First-principles data

## hexagonal GaN, complex of gallium-site manganese and nitrogen-site phosphorus, charge 0, spin 2, about C3v symmetry, nucleus: Ga with 4 N at 1.92 to 1.96 Å, 3.25 Å from the atom with the most spin, mean of 6 alike
r2SCAN on HSE06 geometries results
remark: the isotropic part lacks core polarization; in a test radical the isotropic part was over 25% off the all-electron value
⁶⁹Ga isotropic hyperfine coupling: 20.3 MHz
anisotropic part (A∥ − a_iso)/2 of the ⁶⁹Ga hyperfine interaction: 1.08 MHz